First-principles data

At the HSE06 hybrid DFT level, a neutral Zr antisite on the Ti site (site 1 of 2) in ZrTi3O8 (Cmmm) (48-atom supercell) shows a calculated widest DOS gap near the Fermi level EF of 3.671 eV and a calculated energy of the lowest unoccupied state relative to the highest occupied state of 3.671 eV.

At the revPBE+D3 level, AlGa3C2O2 (Pm) (remark: doubtful: it includes the strain energy of another functional's geometry) shows an enthalpy of formation of -0.57 eV/atom.

At the r2SCAN meta-GGA level, N incorporated on the C sublattice in ZnSiCS (R3m) (1/7 substitution) shows a DOS near EF (about ±0.4 eV) of 0.144 states/eV per atom.

According to revTPSS, As substituting for Si in PdSi (P213) (1 in 16) (remark: doubtful: it includes the strain energy of another functional's geometry) has a ΔE_sub of 0.54 eV.